crystal & system & functional & remark & result \\
\hline
m-hafnium oxide & boron at an interstitial site (B$_{i}$), total magnetization (μB): 0 for q = +3, 1 for q = +2, metastable minimum for q = +2 & DFT-r2SCAN & one charge is never the lowest (negative U); from an extrapolated curve; such values missed their lab check & structural relaxation energy of the q = +2 state from the atomic positions of the q = +3 state 0.88 eV; S (q = +2, from the q = +3 geometry) 29 \\
reaction Ti(N(CH3)2)* + H* → Ti* + HN(CH3)2* on Si-terminated C49-TiSi2(021) (axes a < c < b) & - & RPBE//rev-vdW-DF2 & this method puts whole depositions too far uphill & ΔE$_{rxn}$ (species adsorbed separately) 0.79 eV \\
amorphous In-Ga-Zn-O (In:Ga:Zn = 3:2:1) & H atom (of a hydroxyl; nearest O at 1.008 and 1.65 Å; its O has Ga at 1.89 Å (which has 3 O), In at 2.13 Å (6 O)) at an O vacancy holding two H (charge +2; as one H on metal and a hydroxyl; the missing O was bonded to 2 In, 1 Ga and 1 Zn; nearest metals Ga at 1.9 Å, Zn at 2.4 Å, In at 2.7 Å, In at 3.0 Å and In at 3.7 Å) & HSE06 on r2SCAN geometries & such values missed their lab check, which had only other elements; a learned potential made the glass & ²H C_Q 0.176 MHz; asymmetry parameter η of the electric field gradient tensor 0.10 \\
Ru(0001)-p(2×2)-O (θ = 1/4, hcp sites) & C atom (bonded to 2 H and 2 C; one of 2 alike) of intact adsorbed BuOH, adsorbed at an areal density of 0.99/nm² & PBEsol ΔSCF on r2SCAN+rVV10 geometries & not checked against measurements; the hole is probably overscreened in this small cell & core-level C 1s binding-energy shift (relative to C bonded to 2 H and 2 C in gaseous BuOH, 1.52 and 1.52 Å from its heavy neighbours, after adding the adsorbate-free surface's work function) -0.60 eV \\